A (100) film of Pd4Au4Ag (~8 Å thick, indexed on the ordered crystal's axes, outermost Au replaced by Cu) was studied in DFT-PBEsol, where its work function equals 4.9 eV.
Within HISS, the (110) surface of ZnInSn [F-43m, no. 216] (slab thickness = 9.3 Å) is found to have a work function of 4.2 eV.
Within hybrid DFT (HSE06), the (11-20) surface of vanadium aluminum carbide [R3m, no. 160] (slab thickness = 7.2 Å) is found to have a work function of 3.6 eV.
Within MS-PBEl, the (100) surface of Y3Pd2 [P4/mbm] (15.4 Å film) is found to have a work function of 3.2 eV.
The (001) surface of La4Zn2O [I4/mmm, no. 139] (slab thickness = 7.3 Å) was studied in HSE12, where its work function equals 2.2 eV.
Within hybrid DFT (HSE06), the (110) surface of MgSc3Ru2 [P4/mmm] (4.5 Å film) is found to have a work function of 3.8 eV.
Within r2SCAN+SOC, the (100) surface of Zr4TiZn [Cmmm, no. 65] (slab thickness = 10.8 Å) is found to have a work function of 3.7 eV.
The (100) surface of V4WRu [Cmmm, no. 65] (slab thickness = 6.3 Å) was studied in optB88-vdW, where its work function equals 4.9 eV.